Simulation summary

crystal, symmetry, case, expt., functional, remark, result
yellow TlI, -, "free-standing 2D crystal, layer count 1", TlI (Cmcm): electron affinity 3 eV (p-type), HSE06@PBE, -, electron affinity (EA) 2.29 eV
rhombohedral In2Ga3As4Sb(11-20) slab, "R3m, no. 160", 6.3 Å thin film, -, DFT-r2SCAN, -, surface energy per unit area 0.60 J m-2
MoCoSi, F-43m, "neutral H interstitial, 24-atom cell", -, revPBE, doubtful, average DOS within approximately ±0.4 eV of the Fermi level 0.940 states/eV per atom
ZrNBr, -, free-standing 2D crystal, -, DFT-r2SCAN, -, ionisation energy 6.63 eV
orthorhombic Al2Ga2SbAs3, "Cmm2, no. 35", -, -, GFN1-xTB (tight binding), -, mean atomic volume 23.9 A^3/atom
cubic PdAl2(111) slab, "Fm-3m, no. 225", 10.3 Å thin film, -, AM05, doubtful: it includes the strain energy of another functional's geometry, surface energy per unit area 1.28 J m-2
monoclinic WMoGe2Si2(110) slab, "C2/m, no. 12", 6.1 Å thin film, -, DFT-PBE, -, E_vac − EF 4.86 eV
rutile SnO2(100) slab, "P42/mnm, no. 136", 11.9 Å thin film, SnO2 (P42/mnm): ionisation energy 7.9 eV (valence band maximum relative to vacuum), DFT-PBEsol, -, ionisation energy 8.04 eV
cubic LuIn3(111) slab, "Pm-3m, no. 221", 7.8 Å thin film, -, DFT-r2SCAN, doubtful, average DOS within approximately ±0.2 eV of the Fermi level 0.522 states/eV per atom
rhombohedral YSc2GaN4, "R3m, no. 160", "neutral Sc-on-Y antisite defect (Sc_Y), 32-atom supercell", -, DFT-PBE, -, calculated largest energy gap near the Fermi level 0.585 eV; calculated electronic gap between occupied and empty levels 0.585 eV
monoclinic SnPtSe4, "C2/m, no. 12", -, -, PBE+D3(BJ), -, mean atomic volume 22.9 A^3/atom
monoclinic ordered MoS0.75Te1.25, "Pm, no. 6", -, -, DFT (LDA), -, mean atomic volume 22.0 A^3/atom